DFT results

Compound	Symmetry	Case	Functional	Remark	Result
Ta8Cd2C4AsP	Imm2	-	r2SCAN	-	heat of formation -0.57 eV/atom
RhAsS	P2₁3	(110) surface plane, 8.1 Å thick film	PBEsol	-	surface energy per unit area 1.72 J/m2
CdHgGeSe₄	I-4	neutral cadmium-on-mercury antisite defect, 35-atom supercell, referenced to the pure elements	vdW-DF3-opt2	doubtful: it includes the strain energy of another functional's geometry	E_form -0.79 eV
CuTeSe	P213	(110) surface, 8.9 Å film	HSEsol	doubtful: it includes the strain energy of another functional's geometry	surface energy per unit area 0.33 J/m2